DFT results

bare Ru(0001) versus amorphous HfO2 with 6.7 OH per nm², initial uptake of tricarbonyl(2,3-dimethylbutadiene)ruthenium with no inhibitor, precursor at 10 Pa by transition-state theory on r2SCAN+rVV10 (no better than guessing on published processes) (remark: this method missed its lab check on sticking probabilities; first steps on ideal surfaces, not a film's selectivity; one patch of a glass that a learned potential made; this approach missed its lab check on selectivity; uptake on HfO2 may be too low; uptake on Ru(0001) may be too high) → log10 of the uptake rate on Ru(0001) over that on HfO2 (150 °C) 14.6, log10 of the uptake rate on Ru(0001) over that on HfO2 (250 °C) 12.8, log10 of the uptake rate on Ru(0001) over that on HfO2 (350 °C) 11.6